Simulation summary

* MoHfN (P4/nmm, #129), (001) slab: RPBE (remark: on (001), next to Hf and N) barrier to splitting gaseous H2 in RPBE 0.785 eV, transition-state energy for splitting H2 in RPBE 0.78 eV, energy of H2's fragments side by side in RPBE 0.72 eV
* B27 titanium monosilicide, (210) slab: RPBE (remark: on (210), next to Si and Ti) barrier to splitting gaseous H2 in RPBE 0.51 eV, barrier to splitting adsorbed H2 in RPBE 0.68 eV, transition-state energy for splitting H2 in RPBE 0.51 eV, energy of H2's fragments side by side in RPBE 0.12 eV
* rock-salt TiC (Fm-3m), (100) surface: RPBE (remark: on (100), next to C and Ti) barrier to splitting gaseous H2 in RPBE 0.91 eV, transition-state energy for splitting H2 in RPBE 0.91 eV, energy of H2's fragments side by side in RPBE 0.89 eV
* AlCo3Si5 (C2/c, #15), (11-2) slab: RPBE (remark: on (11−2), next to Al and Co) barrier to splitting gaseous H2 in RPBE 0.44 eV, transition-state energy for splitting H2 in RPBE 0.44 eV, energy of H2's fragments side by side in RPBE -0.34 eV
* MgPtSi (Pnma), (010) surface: RPBE (remark: on (010), next to Mg, Pt and Si) barrier to splitting gaseous H2 in RPBE 0.51 eV, transition-state energy for splitting H2 in RPBE 0.51 eV
* GaAlN2 (I-42d), (110) surface: RPBE (remark: on (110), nearest to Al and N) barrier to splitting gaseous H2 in RPBE 0.232 eV, transition-state energy for splitting H2 in RPBE 0.23 eV
* ErPd2Si2 (I4/mmm), (112) surface: RPBE (remark: on (112), next to Pd) barrier to splitting gaseous H2 in RPBE 0.51 eV, transition-state energy for splitting H2 in RPBE 0.51 eV
* Er2CO (R-3m, #166), (10-14) slab: RPBE (remark: on (10−14), next to C and Er) barrier to splitting gaseous H2 in RPBE 0.24 eV, transition-state energy for splitting H2 in RPBE 0.24 eV, energy of H2's fragments side by side in RPBE -0.78 eV
* LaCoGeN (P4/nmm), (001) surface: RPBE (remark: on the LaN side of (001), next to La and N) barrier to splitting gaseous H2 in RPBE 0.17 eV, transition-state energy for splitting H2 in RPBE 0.17 eV, energy of H2's fragments side by side in RPBE -0.42 eV
* AgPt4 (R-3m, #166), (0001) slab: RPBE (remark: on the Pt side of (0001), nearest to Pt) barrier to splitting gaseous H2 in RPBE 0.18 eV, transition-state energy for splitting H2 in RPBE 0.18 eV
* Mn7GaN2 (P4/mmm), (001) surface: RPBE (remark: on the Mn2N side of (001), next to Mn) barrier to splitting gaseous H2 in RPBE 0.52 eV, transition-state energy for splitting H2 in RPBE 0.52 eV, energy of H2's fragments side by side in RPBE -0.08 eV
* Ni9O10 (P-1, #2), (10-3) slab: RPBE (remark: on (10−3), next to Ni and O) barrier to splitting gaseous H2 in RPBE 0.58 eV, transition-state energy for splitting H2 in RPBE 0.58 eV, energy of H2's fragments side by side in RPBE -0.11 eV
* Ti5Sb3 (Pnma, #62), (010) slab: RPBE (remark: on (010), next to Ti) barrier to splitting gaseous H2 in RPBE 0.04 eV, transition-state energy for splitting H2 in RPBE 0.04 eV, energy of H2's fragments side by side in RPBE -0.44 eV
* In3Ce (Pm-3m, #221), (111) slab: RPBE (remark: on (111), next to Ce and In) barrier to splitting gaseous H2 in RPBE 0.435 eV, barrier to splitting adsorbed H2 in RPBE 0.52 eV, transition-state energy for splitting H2 in RPBE 0.43 eV, energy of H2's fragments side by side in RPBE 0.11 eV
* Mg2HfIn3 (P4/mmm), (001) surface: RPBE (remark: on the Mg side of (001), next to Mg) barrier to splitting gaseous H2 in RPBE 0.598 eV, transition-state energy for splitting H2 in RPBE 0.60 eV, energy of H2's fragments side by side in RPBE -1.00 eV
* ordered Zr0.8Ti0.2N (I4/m, #87), (001) slab: RPBE (remark: on (001), next to Zr) barrier to splitting gaseous H2 in RPBE 0.80 eV, transition-state energy for splitting H2 in RPBE 0.80 eV, energy of H2's fragments side by side in RPBE 0.21 eV
* Ga2Mg6La (P4/mmm, #123), (112) slab: RPBE (remark: on (112), next to Ga, La and Mg) barrier to splitting gaseous H2 in RPBE 0.25 eV, transition-state energy for splitting H2 in RPBE 0.25 eV, energy of H2's fragments side by side in RPBE -0.40 eV
* Heusler Ni2MnSn (Fm-3m), (110) surface: RPBE (remark: on (110), next to Mn and Ni) barrier to splitting gaseous H2 in RPBE 0.50 eV, transition-state energy for splitting H2 in RPBE 0.50 eV, energy of H2's fragments side by side in RPBE -0.93 eV
* VScGe (I4/mmm, #139), (001) slab: RPBE (remark: on (001), next to Ge and Sc) barrier to splitting gaseous H2 in RPBE 0.829 eV, transition-state energy for splitting H2 in RPBE 0.83 eV
* CsCl-type ruthenium monosilicide (Pm-3m, #221), (110) slab: RPBE (remark: on (110), nearest to Ru) barrier to splitting gaseous H2 in RPBE 0.16 eV
* BeAuTa (Cmcm, #63), (010) slab: RPBE (remark: on (010), nearest to Au) barrier to splitting gaseous H2 in RPBE 0.40 eV
* GaPd2 (Pnma, #62), (210) slab: RPBE (remark: on (210), next to Pd) barrier to splitting gaseous H2 in RPBE 0.18 eV, transition-state energy for splitting H2 in RPBE 0.18 eV, energy of H2's fragments side by side in RPBE -0.31 eV
* In9Mg2Sr3 (Immm, #71), (123) slab: RPBE (remark: on (123), next to In, Mg and Sr) barrier to splitting gaseous H2 in RPBE 0.842 eV, transition-state energy for splitting H2 in RPBE 0.84 eV, energy of H2's fragments side by side in RPBE 0.24 eV
* InNi2Ge (P21/m, #11), (001) slab: RPBE (remark: on (001), next to Ni) barrier to splitting gaseous H2 in RPBE 0.62 eV, transition-state energy for splitting H2 in RPBE 0.62 eV